DFT results

With r²SCAN+U, we obtain for TiWO5 in Cm a clamped-ion dielectric permittivity ε(∞) of 4.71, a lowest optical phonon frequency ω_opt(Γ) of 95 1/cm, a highest Γ-point phonon frequency including LO–TO splitting of 1021 1/cm, a frequency of the softest polar mode of 95 1/cm and a static birefringence of 3.47.

With r²SCANh, we obtain for zinc orthotitanate in No. 74 a clamped-ion dielectric permittivity ε(∞) of 4.59, a lowest optical phonon frequency ω_opt(Γ) of 21 1/cm and a highest Γ-point phonon frequency including LO–TO splitting of 753 1/cm.

Calculations on MgAl₂Ti₃O₁₀ in No. 38 with DFT (r2SCAN) yield a clamped-ion dielectric permittivity ε(∞) of 4.27, a lowest optical phonon frequency ω_opt(Γ) of 142 1/cm, a highest Γ-point phonon frequency including LO–TO splitting of 933 1/cm, a frequency of the softest polar mode of 144 1/cm and a static birefringence of 2.31.

Measurements on PbTiO3 (P4mm) find an electronic permittivity of 7 (300 K). With r²SCANh, we obtain for PbTiO3 in R3m a clamped-ion dielectric permittivity ε(∞) of 6.22 and a lowest optical phonon frequency ω_opt(Γ) of 56 1/cm.

Calculations on HgSi₂O₅ in No. 14 with r²SCAN0 yield a clamped-ion dielectric permittivity ε(∞) of 2.43, a lowest optical phonon frequency ω_opt(Γ) of 29 1/cm and a highest Γ-point phonon frequency including LO–TO splitting of 1201 1/cm.

Calculations on K₂Hf₃O₆(O₂) in No. 11 with hybrid DFT (HSE06) yield a clamped-ion dielectric permittivity ε(∞) of 3.13, a lowest optical phonon frequency ω_opt(Γ) of 67 1/cm and a highest Γ-point phonon frequency including LO–TO splitting of 974 1/cm.

Calculations on α-bismuth niobate with r²SCANh yield a clamped-ion dielectric permittivity ε(∞) of 5.23, a lowest optical phonon frequency ω_opt(Γ) of 22 1/cm and a highest Γ-point phonon frequency including LO–TO splitting of 902 1/cm.

Measurements on PbZrO3 (Pbam) find an electronic permittivity of 4.8. Calculations on PZO in No. 148 with r²SCANh yield a clamped-ion dielectric permittivity ε(∞) of 4.21, a lowest optical phonon frequency ω_opt(Γ) of 87 1/cm and a highest Γ-point phonon frequency including LO–TO splitting of 667 1/cm.

Calculations on Rb₂Ge₄O₉ in No. 176 with r²SCAN0 yield a clamped-ion dielectric permittivity ε(∞) of 2.82, a lowest optical phonon frequency ω_opt(Γ) of 56 1/cm and a highest Γ-point phonon frequency including LO–TO splitting of 1002 1/cm.

Calculations on BaSiO₂(CN₂) in No. 8 with PBE0 yield a clamped-ion dielectric permittivity ε(∞) of 2.57, a lowest optical phonon frequency ω_opt(Γ) of 68 1/cm and a highest Γ-point phonon frequency including LO–TO splitting of 2314 1/cm.

Experiment gives WO3 (P21/c) an electronic permittivity of 5 (300 K). Calculations on WO3 in P212121 with DFT (r2SCAN) yield a clamped-ion dielectric permittivity ε(∞) of 5.24, a lowest optical phonon frequency ω_opt(Γ) of 41 1/cm, a highest Γ-point phonon frequency including LO–TO splitting of 1076 1/cm and an average frequency of the IR-active modes of 132 1/cm.

Calculations on WMoO6 in P21/c with r²SCAN+U yield a clamped-ion dielectric permittivity ε(∞) of 5.36, a lowest optical phonon frequency ω_opt(Γ) of 36 1/cm, a highest Γ-point phonon frequency including LO–TO splitting of 1052 1/cm and a frequency of the softest polar mode of 36 1/cm.